## Y6GaAs2 in P-62m, (10-10) facet, 13.6 Å slab
r²SCAN results
γ_surf: 0.69 J m⁻²

## AgCd in Pm-3m, (110) facet, 9.4 Å slab
PBEsol results
γ_surf: 0.86 J m⁻²

## L21 VNi2Al, (110) facet, 10.1 Å slab
MACE-MPA-0 (machine-learned potential) results
γ_surf: 1.77 J m⁻²

## Ba2PdGe in R3m, (11-20) facet, 6.7 Å slab
r²SCAN+SOC results
remark: doubtful: it includes the strain energy of another functional's geometry
γ_surf: 0.58 J m⁻²

## BaLaAgS3 in P21/m, (010) facet, 8.5 Å slab
PBEsol results
γ_surf: 0.79 J m⁻²

## MAX-phase Ti2GaN, (10-10) facet, 12.9 Å slab
PBEsol results
γ_surf: 2.77 J m⁻²

## VW8 in I4/mmm, (100) surface, 4.7 Å film
r²SCAN+rVV10 results
γ_surf: 4.59 J m⁻²

## Y3Pd3Ag2 in P63/mcm, (10-11) facet, 8.8 Å slab
PBEsol results
γ_surf: 1.35 J m⁻²

## Hf2ZrNbN4 in I-4m2, (100) facet, 9.0 Å slab
PET-OMAD-S (machine-learned potential) results
γ_surf: 1.32 J m⁻²

## ScAsTe in Pnma, (010) facet, 5.8 Å slab
LDA results
remark: doubtful: it includes the strain energy of another functional's geometry
γ_surf: 1.17 J m⁻²

## KNaZnSe2 in C2/c, (001) surface, 10.8 Å film
r²SCAN+D3(BJ) results
γ_surf: 0.38 J m⁻²

## Sc2Se in Pnma, (100) surface, 3.6 Å film
r²SCAN results
γ_surf: 0.98 J m⁻²